Computed values

compound; space group; case; method; remark; only stable charge state [e]
ordered AlSb₀.₁₂₅As₀.₈₇₅; F4̄3m; Ga(Al) center, ordered alloy, 16e Wyckoff site, mixed As3Sb1 coordination shell, average bond length 2.49 Å; DFT-HSE06; -; 0.00
orthorhombic germanium selenide; -; Pb(Ge) center; r²SCAN+rVV10 with HSE06 band edges; -; 0.00
ordered In₀.₂₅Al₀.₇₅P; P4̄3m; B(In) center, alloy with ordered site occupancies; DFT-HSE06; -; 0.00
trigonal tellurium; P3₁21; Arᵢ center; r²SCAN+rVV10 with HSE06 band edges; "a lower state may be missing; this method missed its lab check"; 0.00
ordered Ga₀.₅Al₀.₅Sb; P4̄m2; In(Ga) center, alloy with ordered site occupancies; DD-RSH-CAM; -; 0.00
tetragonal PbTiO3; P4mm; Sr on Pb's site; DFT-HSE06; -; 0.00
ordered AlSb₀.₅As₀.₅; P4̄m2; Er(Al) center, alloy with ordered site occupancies; r²SCAN+rVV10 with HSE06 band edges; -; 0.00
CuAu-ordered Ga₀.₅Al₀.₅As; -; Ce(Ga) center, alloy with ordered site occupancies; DD-RSH-CAM; not checked against measurements; 0.00
ordered Mg₀.₁₂₅Zn₀.₈₇₅Se; F4̄3m; Ni(Mg) center, alloy with ordered site occupancies; DD-RSH-CAM; this method missed its lab check; 0.00